First-principles data

| Crystal | Space group | System | Functional | Result |
|---|---|---|---|---|
| Si-I | - | substitutional cadmium (Cd<sub>Si</sub>), total spin moment of 1 μB in the -1 charge state and 0 μB in the -2 charge state | DD-r2SCAN | mass-weighted structural difference ΔQ = (Σ m<sub>i</sub> ΔR_i²)^½ between charge states -1 and -2 1.43 amu^½ Å; maximum ionic displacement between the -1 and -2 charge states 0.08 Å |
| wurtzite AlN | P63mc | Ir on Al's site, net spin 2 μB at charge -2 and 1 μB at charge -3, in a metastable form at charge -3 | HISS | mass-weighted structural difference ΔQ = (Σ m<sub>i</sub> ΔR_i²)^½ between charge states -2 and -3 3.77 amu^½ Å; maximum ionic displacement between the -2 and -3 charge states 0.24 Å |
| monoclinic HfO<sub>2</sub> | - | fluorine–titanium complex (F<sub>O</sub>–Ti<sub>Hf</sub>), O site in a shell of 3 Hf, mean radius 2.08 Å, charge states 0 and -1 with net moments of 1 μB and 2 μB respectively | HSE06 | mass-weighted structural difference ΔQ = (Σ m<sub>i</sub> ΔR_i²)^½ between charge states 0 and -1 1.47 amu^½ Å; maximum ionic displacement between the 0 and -1 charge states 0.12 Å |
| alpha-Al<sub>2</sub>O<sub>3</sub> | R-3c | carbon at the oxygen position (C<sub>O</sub>), total spin moment of 2 μB in the 0 charge state and 1 μB in the -1 charge state | HISS | mass-weighted structural difference ΔQ = (Σ m<sub>i</sub> ΔR_i²)^½ between charge states 0 and -1 1.53 amu^½ Å; maximum ionic displacement between the 0 and -1 charge states 0.11 Å |